{"compound": "Sn_Ga near the a-SiO₂/a-InGaZnO₄ interface (model 2)", "system": "3.5 Å into the amorphous InGaZnO4 from interface 1, at a site bonded to 4 O", "method": "TASK", "remark": "one site in one model; shallow levels aren't counted", "charge state stable throughout the band gap of amorphous InGaZnO₄ [e]": 1}